First-principles data

We ran r2SCAN-D4//ωB97X-D3(BJ) on gaseous NbO2Cl (name: chlorodioxoniobium) (remark: not checked against measurements) and found that its vertical IE is 10.82 eV, its IP_ad is 10.47 eV, its vertical electron affinity (VEA) is 2.23 eV, its adiabatic electron affinity (EA_a) is 2.43 eV and its vertical detachment energy of the anion is 2.56 eV. When Na on Ca's site in CaF2 (space group Fm-3m) (in its lowest form at each charge) is calculated with DD-r2SCAN (remark: the supercell may bias an open shell's anisotropy; not checked against measurements), the min. slope of formation energy vs. (001) biaxial tensile strain across orientational variants of the defect, q = +1, E_F = VBM is -65 meV/%, the (dE_f/dε_∥)_max over orientations, (001) biaxial strain, tension positive, q = +1, E_F = E_VBM is 7 meV/%, the dE_f/dε for uniaxial stress ∥ [110] (ε > 0 in tension, q = +1, E_F = E_VBM, min. over orientations) is -22 meV/% and the max ∂E_form/∂ε for [110] uniaxial stress, tension positive, maximum taken over orientations, charge state q = +1, ε_F = VBM is 3 meV/%.